Computed values

compound  symmetry  system  method  vacuum work function [eV]
Ta2BP  P63/mmc  (11-20) surface, 5.0 Å film  vdW-DF2  4.39